First-principles data

Compound	Space group	System	Method	Remark	Result
SnSb$_{2}$Te$_{4}$	No. 166	Ga$_\text{Sn}$ center, 1 in every 4 substituted	PET-OMat-S (machine-learned potential)	doubtful: it includes the strain energy of another functional's geometry	ΔE$_{sub}$ 0.23 eV
Ga$_{6}$AsP$_{4}$Sb	No. 1	-	PBEsol	-	atomic volume 21.9 Å^3/atom
cubic BaFeO3	Pm-3m	-	HSE03	doubtful	spin polarisation of the electronic states near the Fermi level 89.47 %
ZrSc$_{2}$Sn	No. 123	-	PBEsol	-	atomic volume 21.6 Å^3/atom
VRh$_{3}$	No. 194	-	HSE06	-	near-Fermi-level density of states (DOS, window half-width ≈ 0.2 eV) 0.469 states/eV per atom
NbIr$_{3}$	No. 221	Mg$_\text{Ir}$ center, 1 in every 24 substituted	r2SCAN+SOC	-	near-Fermi-level density of states (DOS, window half-width ≈ 0.4 eV) 0.417 states/eV per atom
SnGe (10$\bar{1}$0) surface	No. 186	3.7 Å thick hydrogen-passivated film	PBEsol	-	ionisation energy 4.82 eV
Sc$_{3}$As$_{2}$Te	No. 139	neutral Sc$_\text{i}$ center, 30-atom supercell	LDA	-	near-Fermi-level density of states (DOS, window half-width ≈ 0.4 eV) 0.551 states/eV per atom
MgGaNO	Pca21	(100) surface, 11.2 Å film	r²SCAN	-	specific surface energy 1.68 J m⁻²
BaHgAsF	P4/nmm	-	HSE06	doubtful: it includes the strain energy of another functional's geometry	heat of formation -1.85 eV atom⁻¹
RbSnCl3	Amm2	(010) surface, 15.2 Å film	HSE06	doubtful: the cells may differ in a second way, such as a distortion that only some of them made, so their differences needn't come from the stated change	calculated energy gap 2.94 eV
thortveitite-type Sc$_{2}$Ge$_{2}$O$_{7}$	-	Ag$_\text{Sc}$ center, 25% Ag substitution	HSE06	-	a-axis lattice constant 6.331 Å; lattice parameter b 8.903 Å; lattice constant c 4.930 Å; average of the 6 shortest interatomic distances from the doping site 2.154 Å; volume change per atom -0.235 %
HgSb2	I41/amd	(110) surface, 6.2 Å film	r²SCAN	-	work function φ 4.49 eV
Au5Ag5Sn2	C2/m	-	r²SCAN	-	a-axis lattice constant 12.93 Å; lattice parameter b 4.141 Å; lattice constant c 9.321 Å
TeSe$_{2}$	No. 5	ultrathin sheet, 2-layer stack	LDA	-	average electron effective mass 0.56 m0
Ga$_{5}$P$_{4}$As (100) surface	No. 119	5.8 Å slab	r²SCAN	-	electron affinity (EA) 4.93 eV
zircon-type LuVO4	I41/amd	H substituting for O, 1 in 24	HSE06	-	a-axis lattice constant 7.036 Å; lattice constant c 6.225 Å; mean shortest interatomic distance from the doping site 1.723 Å; volume change per atom 0.231 %
La$_{2}$Ir$_{4}$CuGa$_{3}$	No. 115	neutral La$_\text{Ga}$ center (4-fold site), 30-atom host supercell, chemical potentials taken from the elemental phases	PBEsol	-	defect formation enthalpy ΔH$_{f}$ 0.69 eV
SrScAs (101) surface	No. 129	11.6 Å slab	r²SCAN	-	average nearest-neighbor distance ⟨d$_{NN}$⟩ 2.879 Å; separation of the film's two opposite outermost atomic planes 11.00 Å; minimum atomic pair distance r$_{min}$ 2.627 Å
Mg2LaPt2	I4/mmm	(100) surface, 6.1 Å film	LDA	doubtful	near-Fermi-level density of states (DOS, window half-width ≈ 0.2 eV) 0.318 states/eV per atom
La$_{2}$Pt$_{4}$AlGe$_{3}$	No. 115	neutral Vac$_\text{Pt}$ center (site 1 of 3), 30-atom host supercell, chemical potentials taken from the elemental phases	SevenNet-0 (machine-learned potential)	-	defect formation enthalpy ΔH$_{f}$ 1.11 eV
Zr$_{2}$Pt$_{3}$Si$_{4}$	No. 14	neutral Si$_\text{Pt}$ center (7-fold site), 36-atom supercell	r2SCAN+SOC	-	near-Fermi-level density of states (DOS, window half-width ≈ 0.4 eV) 0.322 states/eV per atom
In$_{2}$GaAl$_{3}$N$_{6}$	No. 6	Si$_\text{N}$ center (site 2 of 6), 4.17% Si substitution	r²SCAN	-	a-axis lattice constant 4.649 Å; lattice parameter b 3.234 Å; lattice constant c 9.967 Å; average of the 4 shortest interatomic distances from the doping site 2.357 Å; volume change per atom 2.968 %
SrAu$_{2}$Al$_{2}$	No. 129	-	r2SCAN+SOC	-	near-Fermi-level density of states (DOS, window half-width ≈ 0.2 eV) 0.408 states/eV per atom
Mo$_{2}$CoNi	No. 139	-	PBEsol	-	heat of formation 0.00 eV atom⁻¹
Ni$_{3}$Si	No. 221	Ru$_\text{Ni}$ center, 1 in every 24 substituted	r²SCAN	-	ΔE$_{sub}$ 0.93 eV
V$_{2}$Se	No. 129	ultrathin sheet, 2-layer stack	HSE06+D3(BJ)	-	near-Fermi-level density of states (DOS, window half-width ≈ 0.2 eV) 0.575 states/eV per atom
FeCo$_{3}$	No. 164	-	PBEsol	-	lowest ω$_{opt}$(Γ) (< 0 if imaginary) 71.58 cm⁻¹
CrMoAs2	Pmc21	(010) surface, 6.2 Å film	HSEsol	-	calculated energy gap 0.00 eV
FePt$_{3}$	No. 123	Ta$_\text{Fe}$ center, 1 in every 8 substituted	TASK	-	near-Fermi-level density of states (DOS, window half-width ≈ 0.4 eV) 0.606 states/eV per atom; spin polarisation of the electronic states near the Fermi level -3.93 %; M$_{tot}$ per cell 5.234 Bohr magnetons; maximum local spin moment 3.719 Bohr magnetons
La7Pt2Te2	Imm2	Zr substituting for La (3-fold site), 1 in 21	HSE06	-	ΔE$_{sub}$ 1.65 eV
Cs$_{2}$OsO$_{2}$Cl$_{4}$ (100) surface	No. 139	3.6 Å slab	HISS	-	calculated minimum direct band gap 4.346 eV